LaSBr (Pbca): calculated and measured properties

Density. Measurements give 4.72 g/cm³ (CeSI type, orthorhombic, X-ray density). Calculations give 4.92 g/cm³ with HSE06+D3 and 4.66 g/cm³ with r2SCAN meta-GGA.